{"compound": "LiPd2GaO6", "space_group": "C2/c", "method": "r2SCAN", "density ρ [g/cm^3]": 5.61, "energy of cohesion [eV/atom]": 4.10}
{"compound": "rhombohedral sodium scandium sulfide NaScS2", "space_group": "R-3m", "method": "r2SCAN", "density ρ [g/cm^3]": 2.73, "decomposition energy ΔEd (compound minus competing phases) [meV/atom]": -168, "energy of cohesion [eV/atom]": 4.77}
{"compound": "triclinic calcium molybdenum fluoride CaMoF6", "space_group": "P-1", "method": "r2SCAN+U", "density ρ [g/cm^3]": 3.03, "decomposition energy ΔEd (compound minus competing phases) [meV/atom]": -33}
{"compound": "orthorhombic As2K2Si", "space_group": "Ibam", "method": "r2SCAN", "density ρ [g/cm^3]": 2.87, "energy of cohesion [eV/atom]": 3.01}